DFT results

With r²SCAN+rVV10, we obtain for Ti-doped polar orthorhombic ZrO₂ (Pca2₁) with Ti on 6.25% of cation sites (in-plane lattice fixed to the polar phase's (111) plane at -3% biaxial strain, most stable orientation of this phase, one Zr₃₀Ti₂O₆₄ special quasirandom structure) an effective CN of Ti of 6.2, a mean interatomic distance from Ti to its bonded neighbors of 2.012 Å, an effective CN of Zr of 6.7, a mean interatomic distance from Zr to its bonded neighbors of 2.122 Å, an effective CN of O of 3.4 and a mean interatomic distance from O to its bonded neighbors of 2.112 Å.

Calculations on oxygen-deficient Al-doped rutile TiO₂ (2 Ti-site Al and 1 O vacancy in 16 f.u.) ((110) film strained to lattice-match MoO₂, minimum-energy configuration among those sampled, C2 space group) with r²SCAN+rVV10 (remark: not checked against measurements; the rutile cell can't hold a distortion that may lower it; for one orientation of the dopants) yield an effective coordination number (ECN) of titanium of 5.3, a greatest distance of any Ti atom from its ideal site of 0.43 Å and a greatest distance of any O atom from its ideal site of 0.20 Å.

With r²SCAN+rVV10, we obtain for (Ca, Ta) co-doped rutile TiO₂ with 1 Ca and 2 Ta on Ti sites in 16 formula units (space group P1, fully optimized lattice, most stable atomic arrangement found) (remark: not checked against measurements; the rutile cell can't hold a distortion that may lower it) an effective coordination number (ECN) of titanium of 5.8, a greatest distance of any Ti atom from its ideal site of 0.13 Å, a ⟨Ta–X⟩ bond length of 1.979 Å, a minimum Ta bond distance d_min of 1.930 Å, an effective coordination number (ECN) of tantalum of 6 and a greatest distance of any Ta atom from its ideal site of 0.06 Å.

Calculations on monoclinic P21/c Hf₀.₅Zr₀.₅O₂ doped with 6.25% Ti on the cation sites (in-plane lattice fixed to the polar phase's (001) plane at 0% biaxial strain, most stable orientation of this phase, one Hf₁₅Zr₁₅Ti₂O₆₄ special quasirandom structure) with r²SCAN+rVV10 yield an effective CN of Ti of 5.9, a mean interatomic distance from Ti to its bonded neighbors of 2.016 Å, an effective CN of Hf of 6.8, a mean interatomic distance from Hf to its bonded neighbors of 2.127 Å, an effective CN of Zr of 6.7 and a mean interatomic distance from Zr to its bonded neighbors of 2.137 Å.

Calculations on anatase TiO₂:Zn,Ta (1 Zn and 2 Ta at Ti sites, 8-formula-unit cell) (most stable of the configurations tested, unstressed, monoclinic Cm) with r²SCAN+rVV10 (remark: not checked against measurements) yield an effective coordination number (ECN) of titanium of 5.9, a greatest distance of any Ti atom from its ideal site of 0.08 Å, a ⟨Zn–X⟩ bond length of 2.045 Å, a minimum Zn bond distance d_min of 1.983 Å, an effective coordination number (ECN) of zinc of 5.5 and a greatest distance of any Zn atom from its ideal site of 0.06 Å.

With r²SCAN+rVV10, we obtain for HfO₂, tetragonal, S.G. P42/nmc, 6.25% of cation sites occupied by Ti (in-plane lattice fixed to the polar phase's (001) plane at -1% biaxial strain, most stable orientation of this phase, one Hf₃₀Ti₂O₆₄ special quasirandom structure) (remark: the tetragonal cell is distorted, and is tetragonal only on average) an effective CN of Ti of 5.3, a mean interatomic distance from Ti to its bonded neighbors of 1.945 Å, an effective CN of Hf of 6.6, a mean interatomic distance from Hf to its bonded neighbors of 2.119 Å, an effective CN of O of 3.3 and a mean interatomic distance from O to its bonded neighbors of 2.106 Å.

Calculations on RP Sr₂TiO₄ (coherent (001) epilayer on SrRuO₃ substrate, SG I4/mmm) with r²SCAN+rVV10 (remark: not checked against measurements) yield an effective coordination number (ECN) of titanium of 6, a greatest distance of any Ti atom from its ideal site of 0.00 Å and a greatest distance of any O atom from its ideal site of 0.04 Å.

With r²SCAN+rVV10, we obtain for RP Sr₅Ti₄O₁₃ ((001) film clamped to the lattice of SrRuO3, space group Ccc2) (remark: not checked against measurements; its symmetry isn't settled) an effective coordination number (ECN) of titanium of 6, a greatest distance of any Ti atom from its ideal site of 0.06 Å and a greatest distance of any O atom from its ideal site of 0.06 Å.

With r²SCAN+rVV10, we obtain for a periodic (001) heterostructure of alternating SrTiO₃ and SrHfO₃ perovskite layers (alternating 1 and 1 cation planes, zero stress, space group Pc) (remark: not checked against measurements; its symmetry isn't settled) an effective coordination number (ECN) of titanium of 5.5, a greatest distance of any Ti atom from its ideal site of 0.14 Å, a ⟨Hf–X⟩ bond length of 2.062 Å, a minimum Hf bond distance d_min of 2.045 Å, an effective coordination number (ECN) of hafnium of 6 and a greatest distance of any Hf atom from its ideal site of 0.03 Å.

With r²SCAN+rVV10, we obtain for perovskite SrTiO3 with 1 N for O and 1 F for O in 8 formula units (lowest arrangement found, stress-free, space group P1) (remark: not checked against measurements; its symmetry isn't settled) an effective coordination number (ECN) of titanium of 5.8, a greatest distance of any Ti atom from its ideal site of 0.17 Å, a greatest distance of any O atom from its ideal site of 0.21 Å, a greatest distance of any N atom from its ideal site of 0.09 Å and a greatest distance of any F atom from its ideal site of 0.11 Å.

Calculations on Ruddlesden-Popper Sr4Ti3O10 ((001) film clamped to the lattice of SrVO3, space group Cmce) with r²SCAN+rVV10 (remark: not checked against measurements) yield an effective coordination number (ECN) of titanium of 5.9, a greatest distance of any Ti atom from its ideal site of 0.04 Å and a greatest distance of any O atom from its ideal site of 0.24 Å.

Calculations on rutile TiO2 with 1 Mg for Ti and 1 O vacancy in 8 formula units (lowest arrangement found, (110) film clamped to the lattice of RuO2, space group P1) with r²SCAN+rVV10 (remark: not checked against measurements; for one orientation of the dopants) yield an effective coordination number (ECN) of titanium of 5.3, a greatest distance of any Ti atom from its ideal site of 0.40 Å and a greatest distance of any O atom from its ideal site of 0.20 Å.

Calculations on perovskite CaTiO₃ with 1 Al substituting for Ti and 1 H interstitial per 8 formula units (space group P1, fully optimized lattice, most stable atomic arrangement found) with r²SCAN+rVV10 (remark: not checked against measurements) yield an effective coordination number (ECN) of titanium of 5.9, a greatest distance of any Ti atom from its ideal site of 0.21 Å, a ⟨Al–X⟩ bond length of 1.916 Å, a minimum Al bond distance d_min of 1.857 Å, an effective coordination number (ECN) of aluminum of 5.9 and a greatest distance of any Al atom from its ideal site of 0.08 Å.

Calculations on a (001)-oriented TiO₂/HfO₂ superlattice in the rutile structure (1 and 3 cation planes in turn, stress-free, space group Cmmm) with r²SCAN+rVV10 (remark: not checked against measurements) yield an effective coordination number (ECN) of titanium of 6, a greatest distance of any Ti atom from its ideal site of 0.00 Å and a greatest distance of any O atom from its ideal site of 0.08 Å.

With r²SCAN+rVV10, we obtain for Pbcn-phase Hf₀.₅Zr₀.₅O₂ with Ti substituting 18.8% of the cations (zero pressure, one Hf₁₃Zr₁₃Ti₆O₆₄ SQS) an effective CN of Ti of 5.5, a mean interatomic distance from Ti to its bonded neighbors of 1.962 Å, an effective CN of Hf of 5.8, a mean interatomic distance from Hf to its bonded neighbors of 2.074 Å, an effective CN of Zr of 5.8 and a mean interatomic distance from Zr to its bonded neighbors of 2.091 Å.

Calculations on oxygen-deficient Al-doped rutile TiO₂ (2 Ti-site Al and 1 O vacancy in 16 f.u.) (most stable candidate in the search, +2% biaxially strained (001) layer with monoclinic Cm symmetry) with r²SCAN+rVV10 (remark: not checked against measurements; the rutile cell can't hold a distortion that may lower it) yield an effective coordination number (ECN) of titanium of 5.5, a greatest distance of any Ti atom from its ideal site of 0.40 Å and a greatest distance of any O atom from its ideal site of 0.16 Å.

With r²SCAN+rVV10, we obtain for Lu-doped anatase TiO₂ with 2 Lu substituting for Ti and 1 oxygen vacancy per 16 formula units (space group P1, fully optimized lattice, most stable atomic arrangement found) (remark: not checked against measurements) an effective coordination number (ECN) of titanium of 5.7, a greatest distance of any Ti atom from its ideal site of 0.32 Å and a greatest distance of any O atom from its ideal site of 0.49 Å.

With r²SCAN+rVV10, we obtain for perovskite SrTiO₃ with 1 Y substituting for Ti and 1 H interstitial per 8 formula units (space group P1, fully optimized lattice, most stable atomic arrangement found) (remark: not checked against measurements) an effective coordination number (ECN) of titanium of 5.3, a greatest distance of any Ti atom from its ideal site of 0.22 Å, a ⟨Y–X⟩ bond length of 2.190 Å, a minimum Y bond distance d_min of 2.164 Å, an effective coordination number (ECN) of yttrium of 6 and a greatest distance of any Y atom from its ideal site of 0.06 Å.

With r²SCAN+rVV10, we obtain for oxygen-deficient Al-doped rutile TiO₂ (2 Ti-site Al and 1 O vacancy in 16 f.u.) (lowest-energy configuration found, (110) film epitaxially strained to RuO₂, space group Cm) (remark: not checked against measurements; the rutile cell can't hold a distortion that may lower it; for one orientation of the dopants) an effective coordination number (ECN) of titanium of 5.2, a greatest distance of any Ti atom from its ideal site of 0.46 Å and a greatest distance of any O atom from its ideal site of 0.21 Å.

Calculations on rutile TiO2 with 1 Ba for Ti and 2 Ta for Ti in 8 formula units (lowest arrangement found, stress-free, space group Cm) with r²SCAN+rVV10 (remark: not checked against measurements; the rutile cell is probably only metastable; the rutile cell is partly reconstructed) yield an effective coordination number (ECN) of titanium of 4.6, a greatest distance of any Ti atom from its ideal site of 0.78 Å, a ⟨Ba–X⟩ bond length of 2.562 Å, a minimum Ba bond distance d_min of 2.493 Å, an effective coordination number (ECN) of barium of 5.4 and a greatest distance of any Ba atom from its ideal site of 0.66 Å.

Calculations on (La, W) co-doped rutile TiO₂ with 2 La and 1 W on Ti sites in 8 formula units (space group P1, fully optimized lattice, most stable atomic arrangement found) with r²SCAN+rVV10 (remark: not checked against measurements; the rutile cell is partly reconstructed) yield an effective coordination number (ECN) of titanium of 4.6, a greatest distance of any Ti atom from its ideal site of 0.77 Å, a ⟨W–X⟩ bond length of 1.901 Å, a minimum W bond distance d_min of 1.782 Å, an effective coordination number (ECN) of tungsten of 5.6 and a greatest distance of any W atom from its ideal site of 0.18 Å.

Calculations on monoclinic (P21/c) Hf0.5Zr0.5O2 with Ti on 9.38% of the cation sites (stress-free, one quasi-random Zr15Hf14Ti3O64 cell) with r²SCAN+rVV10 yield an effective CN of Ti of 5.7, a mean interatomic distance from Ti to its bonded neighbors of 2.007 Å, an effective CN of Hf of 6.8, a mean interatomic distance from Hf to its bonded neighbors of 2.126 Å, an effective CN of Zr of 6.7 and a mean interatomic distance from Zr to its bonded neighbors of 2.135 Å.

Calculations on perovskite CaTiO3 with 1 Sn for Ti in 8 formula units (stress-free, space group P1) with r²SCAN+rVV10 (remark: not checked against measurements) yield an effective coordination number (ECN) of titanium of 5.9, a greatest distance of any Ti atom from its ideal site of 0.07 Å, a ⟨Sn–X⟩ bond length of 2.034 Å, a minimum Sn bond distance d_min of 2.030 Å, an effective coordination number (ECN) of tin of 6 and a greatest distance of any Sn atom from its ideal site of 0.00 Å.

Calculations on perovskite CaTiO3 with 1 Al for Ti and 1 Ta for Ti in 8 formula units (lowest arrangement found, stress-free, space group P-1) with r²SCAN+rVV10 (remark: not checked against measurements) yield an effective coordination number (ECN) of titanium of 6, a greatest distance of any Ti atom from its ideal site of 0.00 Å, a ⟨Al–X⟩ bond length of 1.915 Å, a minimum Al bond distance d_min of 1.908 Å, an effective coordination number (ECN) of aluminum of 6 and a greatest distance of any Al atom from its ideal site of 0.00 Å.